Computed values

At the HSE06 level, AlSiAs3 (Pnma) shows a calculated VBM–CBM gap of 0.45 eV. According to HSE06, orthorhombic NH3BH3 (Cmc2_1) has a calculated VBM–CBM gap of 7.43 eV. According to HSE06, triclinic HgCr2(P2O7)2 (P-1) has a calculated VBM–CBM gap of 3.27 eV. According to HSE06, (NH4)2Nd2(CO3)(C2O4)3·2H2O (P-1) (remark: 4f levels left out) has a calculated VBM–CBM gap of 5.07 eV. At the HSE06 level, triclinic CdIn2Se3S (P1) shows a calculated VBM–CBM gap of 1.98 eV. At the HSE06 level, KPu3Cl8 (Pm-3m) shows a calculated VBM–CBM gap of 0.00 eV. According to r2SCAN, cubic NbMnFeSn (F-43m) has a calculated VBM–CBM gap of 0.00 eV. According to r2SCAN, YAl8 (Pnma) has a calculated VBM–CBM gap of 0.00 eV. At the r2SCAN level, orthorhombic Ir6Zn5Si (Immm) shows a calculated VBM–CBM gap of 0.00 eV. At the HSE06 level, monoclinic RbCaZnCl5 (C2/c) shows a calculated VBM–CBM gap of 6.23 eV. According to HSE06, triclinic C7H15B10CoS2 (P-1) has a calculated VBM–CBM gap of 2.50 eV. At the r2SCAN+rVV10 level, tetragonal Fr2CuBrCl6 (I4/mmm) shows a calculated VBM–CBM gap of 0.77 eV. At the r2SCAN level, ScRh3B (Pm-3m) shows a calculated VBM–CBM gap of 0.00 eV. At the HSE06 level, monoclinic AgScSi2O6 (C2/c) shows a calculated VBM–CBM gap of 4.74 eV. At the r2SCAN level, tetragonal TiPd6Al (P4/mmm) shows a calculated VBM–CBM gap of 0.00 eV. At the HSE06 level, La4GeSe3 (I4/mmm) shows a calculated VBM–CBM gap of 0.00 eV. According to GW (G0W0@r2SCAN), rhombohedral NdZnPO (R-3m) (remark: 4f levels left out) has a calculated VBM–CBM gap of 2.17 eV. At the HSE06 level, Rb3KF6 (C2/m) shows a calculated VBM–CBM gap of 2.96 eV. At the HSE06 level, Cd2Ge2As3P (C2) shows a calculated VBM–CBM gap of 0.82 eV. At the HSE06 level, triclinic MnRhTiTe4 (P1) shows a calculated VBM–CBM gap of 0.00 eV. At the HSE06 level, C6H14Cl4N4 (Pnnm) shows a calculated VBM–CBM gap of 4.96 eV. At the HSE06 level, monoclinic Sr4GeN4 (C2/c) shows a calculated VBM–CBM gap of 1.98 eV. According to r2SCAN, trigonal ScMgIr2Ga2 (P-3m1) has a calculated VBM–CBM gap of 0.00 eV. According to GW (G0W0@r2SCAN), monoclinic Na2ZnSiO4 (Pc) has a calculated VBM–CBM gap of 6.51 eV.